formula & system & method & remark & mean static electronic polarizability [Å³] \\
\hline
gaseous NbF4(NHtBu) & name: (tert-butylamido)tetrafluoroniobium & ωB97M-V without VV10//ωB97X-D3(BJ) & not checked against measurements & 14.9 \\
gaseous CuF(hfac) & name: fluoro(hexafluoroacetylacetonato)copper & ωB97M-V without VV10//ωB97X-D3(BJ) & not checked against measurements & 14.5 \\
gaseous ScCl3(NMe3) & name: trichloro(trimethylamine)scandium & ωB97M-V without VV10//ωB97X-D3(BJ) & not checked against measurements & 17.9 \\
gaseous V(NtBu)H3 & name: (tert-butylimido)trihydridovanadium & ωB97M-V without VV10//ωB97X-D3(BJ) & not checked against measurements & 15.3 \\
gaseous Hf(NHtBu)(OMe)3 & name: (tert-butylamido)trimethoxohafnium & ωB97M-V without VV10//ωB97X-D3(BJ) & not checked against measurements & 22.7 \\
gaseous Ga(OH)(Me-amd)2 & name: bis(N,N'-dimethylacetamidinato)(hydroxo)gallium & ωB97M-V without VV10//ωB97X-D3(BJ) & not checked against measurements & 24.1 \\
gaseous Co(CO)2(NO)(py) & name: dicarbonyl(nitrosyl)(pyridine)cobalt & ωB97M-V without VV10//ωB97X-D3(BJ) & not checked against measurements; spin-contaminated & 21.0 \\
gaseous BMe2(dmae) & name: (2-dimethylaminoethoxy)dimethylborane & ωB97M-V without VV10//ωB97X-D3(BJ) & not checked against measurements & 14.8 \\
gaseous P(NHMe)3 & name: tris(methylamino)phosphine & ωB97M-V without VV10//ωB97X-D3(BJ) & not checked against measurements & 13.8 \\
gaseous Zr(NMe2)3(O2CH) & name: tris(dimethylamido)(formato)zirconium & ωB97M-V without VV10//ωB97X-D3(BJ) & not checked against measurements & 24.6 \\
gaseous Ti(NCO)(NMe2)3 & name: tris(dimethylamido)(isocyanato)titanium & ωB97M-V without VV10//ωB97X-D3(BJ) & not checked against measurements & 25.4 \\
gaseous Ti(tBu)(OMe)3 & name: (tert-butyl)trimethoxotitanium & ωB97M-V without VV10//ωB97X-D3(BJ) & not checked against measurements & 21.6 \\